First-principles data

* α-Al2O3, interstitial Cu atom (Cu_i), charge +2, spin 1/2, about Ci symmetry, nucleus: Al with 6 O at 1.82 to 2.07 Å, 3.7 Å from the atom with the most spin, mean of 4 alike: PBEsol on HSE06 geometries quadrupole coupling eQVzz/h of ²⁷Al 3.03 MHz, net spin on the atom (in its Voronoi cell) 0.003 electrons
* wurtzite AlN (P63mc), vacancy of N next to interstitial H, charge +1, spin 1/2, about C1 symmetry, nucleus: Al with 1 H at 1.79 Å and 3 N at 1.84 to 1.85 Å, 3.43 Å from the atom with the most spin: r2SCAN on HSE06 geometries (remark: this charge is never the stable one) quadrupole coupling eQVzz/h of ²⁷Al 18.6 MHz, net spin on the atom (in its Voronoi cell) 0.016 electrons